DFT results

- yttrium tantalum selenide (YTaSe₆) (Pm, No. 6), free-standing 2D crystal, 2-layer: DFT (LDA) (remark: doubtful) work function 5.74 eV
- cobalt monoboride (Pnma, No. 62), (010)-oriented surface, thickness t = 4.6 Å: DFT-PBEsol surface energy 3.48 J/m²
- aluminum gallium arsenide (AlGaAs₂) (Cm, No. 8), Ga(As)⁰ (site 2 of 4), supercell of 32 atoms: DFT (LDA) largest spin moment on one atom 0.009 μB
- L12 Ni₃Fe, (111)-oriented surface, thickness t = 10.2 Å: revPBE density of states within about 0.2 eV of the Fermi level 0.846 states/eV per atom, spin polarisation near the Fermi level -64.36 %, largest spin moment on one atom 3.000 μB
- β-Ge3N4 (P63/m), neutral N vacancy (site 1 of 2), 42-atom cell: DFT-PBE net spin moment of the cell 0.927 μB, largest spin moment on one atom 0.045 μB
- Pt2GeSi (P4mm): MACE-MPA-0 (machine-learned potential) lowest optical phonon at the zone centre (negative if imaginary) 75.04 cm⁻¹
- Ti-Al compound TiAl₂, slab model of the (001) surface, thickness ~12 Å, Ge replacing the outermost Al atoms: DFT-PBEsol density of states at the Fermi level 0.562 states/eV per atom
- potassium molybdenum telluride (KMo₃Te₃) (P6₃/m, No. 176), (0001)-oriented surface, thickness t = 4.6 Å: DFT-PBEsol electron affinity 4.47 eV